Calculated properties

HSE06 run on Li(N2H4)2(BH4) [Pca21] finished: computed energy band gap = 7.14 eV
HSE06 run on In2GeS4 [Pnma] finished: computed energy band gap = 1.29 eV
r2SCAN+rVV10 run on GdYPBr₂ [P3m1, trigonal] finished: computed energy band gap = 0.00 eV
HSE06 run on Cs₂Sc₂USe₆ [C2/m, monoclinic] finished: computed energy band gap = 2.59 eV